At the r2SCAN with spin–orbit coupling level, MnPd4Sb (C2/m) shows a m<sub>orb</sub>(Mn) for M ∥ [0.97 0 1] of 0.017 μ_B and a Mn orbital moment for magnetization along the b axis of 0.017 μ_B.

At the DFT (r2SCAN) level, orthorhombic Ba2 Nb2 O10 Te1 (Pbca, no. 61) shows a hole–LO-phonon Fröhlich coupling α<sub>h</sub> of 9.70.

At the r2SCAN+D3 level, amorphous arsenic-antimony-selenium (9 at.% As, 23 at.% Sb and 68 at.% Se) (remark: a learned potential made the glass; the network and its density may be an artifact of the potential) shows a formation energy per atom of -0.097 eV per atom.

According to DFT (r2SCAN), triclinic Cm<sub>3</sub>Os<sub>2</sub>O<sub>10</sub> (P-1, no. 2) has an electric field gradient V<sub>zz</sub> at Os of -16.1 ×10²¹ V/m², a quadrupole asymmetry parameter for osmium of 1, a modulus of the osmium nuclear quadrupole coupling e²Qq/h of 335 MHz and a max. NQR freq. (Os) of 193 MHz.

According to r2SCAN with spin–orbit coupling, hexagonal Mo3 Se8 W1 (P-6m2, no. 187) (remark: The undoped crystal's own electrons and holes change the coefficient by 10 μV/K or more up to 10¹⁸ per cm³ at 900 K, and the second set's often at heavier doping and lower temperature too. Those values hang on the gap, and on giving electrons and holes the same relaxation time. r2SCAN usually makes a gap too narrow) has an intrinsic Seebeck coefficient along the c axis at 600 K of -768 uV/K.

According to DFT (r2SCAN), monoclinic As1 Be2 P3 Sn2 (C2, no. 5) has an effective mass of the hole polaron of 0.31 m0.

According to DFT (r2SCAN), monoclinic O24 Ti7 Zr5 (P2, no. 3) has an electron–LO-phonon coupling constant α<sub>e</sub> of 6.49 and an effective mass of the hole polaron of 4.5 m0.

At the HSE06 with spin–orbit coupling level, holes in beta1-K2ThF6 (remark: The holes are so heavy that they may hop rather than move in bands, which the calculation assumes) shows an absolute Seebeck coefficient S(T = 900 K) at doping level N = 1e+18 cm⁻³ of 867 uV/K, an absolute Seebeck coefficient S(T = 900 K) at doping level N = 1e+19 cm⁻³ of 668 uV/K, an absolute Seebeck coefficient S(T = 900 K) at doping level N = 1e+20 cm⁻³ of 470 uV/K and an absolute Seebeck coefficient S(T = 900 K) at doping level N = 1e+21 cm⁻³ of 272 uV/K.

At the r2SCAN with spin–orbit coupling level, rhombohedral F6 Mg1 W1 (R-3, no. 148) shows a local orbital moment on W for spin quantisation along the c axis of -0.232 μ_B, a local orbital moment on F for spin quantisation along the c axis of 0.005 μ_B, an orbital moment of W for a-axis magnetisation of -0.405 μ_B and an orbital moment of F for a-axis magnetisation of -0.004 μ_B.

At the DFT (r2SCAN) level, orthorhombic Al1 Sc2 Zn2 (Immm, no. 71) shows a density of states at the Fermi energy of 0.78 per eV per atom and a bare electronic specific heat coefficient γ of 9.20 mJ/(mol K²).

At the DFT (r2SCAN) level, orthorhombic Ir2 Te2 Y7 (Imm2, no. 44) shows an electric field gradient V<sub>zz</sub> at Ir of 27.6 ×10²¹ V/m², a quadrupole asymmetry parameter for iridium of 0.45, a modulus of the iridium nuclear quadrupole coupling e²Qq/h of 544 MHz and a max. NQR freq. (Ir) of 281 MHz.

At the r2SCAN with spin–orbit coupling level, tetragonal As4 Cr1 La2 Pd3 (P-4m2, no. 115) shows a local orbital moment on Cr for spin quantisation along the c axis of -0.020 μ_B, an orbital moment of La for a-axis magnetisation of -0.004 μ_B and an orbital moment of Cr for a-axis magnetisation of -0.013 μ_B.

At the r2SCAN+rVV10 level, orthorhombic Ge1 Hg1 S1 (Pmmn, no. 59) shows an electric field gradient V<sub>zz</sub> at Hg of -2.00 ×10²¹ V/m², a quadrupole asymmetry parameter for mercury of 0.48, a modulus of the mercury nuclear quadrupole coupling e²Qq/h of 18.7 MHz and a max. NQR freq. (Hg) of 9.72 MHz.

According to DFT (r2SCAN), trigonal Cl3 Cu3 H6 O6 Y1 (P-3m1, no. 164) (300 K) has a median mean free path of heat carriers of 9.7 nm and a median lifetime of the phonons responsible for heat conduction of 3.2 ps.

At the r2SCAN with spin–orbit coupling level, tetragonal Au6 Ga1 Mn2 (P4<sub>2</sub>/mnm, no. 136) shows a local orbital moment on Mn for spin quantisation along the c axis of -0.004 μ_B and an orbital moment of Mn for a-axis magnetisation of -0.007 μ_B.

According to r2SCAN with spin–orbit coupling, Cm2PoS2 (P-3m1) has a magnetocrystalline anisotropy constant of 0.65 MJ/m³ and a magnetic anisotropy ΔE of 0.29 meV per magnetic atom.